{"formula": "AuCsSe2Zn", "sg": "Cmme", "xc": "AMSET without the carriers' screening of phonons (r²SCAN's bands fitted to HSE06's, with spin-orbit coupling)", "mobility of electrons at 900 K by AMSET [cm²/(V s)]": 8, "peak power factor with electrons at 900 K by AMSET [μW/(cm K²)]": 11.0, "Seebeck coefficient with 10¹⁹ electrons per cm³ at 900 K by AMSET [μV/K]": -455, "peak figure of merit with electrons at 900 K for an assumed lattice": 0.63, "mobility of electrons at 900 K by AMSET along the second-best axis [cm²/(V s)]": 8, "rate at which polar phonons scatter electrons in the pure crystal at 900 K [per ps]": 461.8}
{"formula": "ordered MgSe0.8S0.2", "sg": "Cmc21", "case": "temperature: 900, bands: hse06, carriers: electrons, doping: 19", "xc": "AMSET without the carriers' screening of phonons (r²SCAN's bands fitted to HSE06's, with spin-orbit coupling)", "mobility of electrons at 900 K by AMSET [cm²/(V s)]": 31, "mobility of electrons at 900 K by AMSET along the second-best axis [cm²/(V s)]": 31, "share of polar phonons in the pure crystal's scattering of electrons at 900 K [%]": 95, "rate at which polar phonons scatter electrons in the pure crystal at 900 K [per ps]": 221.1, "mobility with 10¹⁹ electrons per cm³ at 900 K by AMSET [cm²/(V s)]": 27, "conductivity with 10¹⁹ electrons per cm³ at 900 K by AMSET [S/cm]": 43}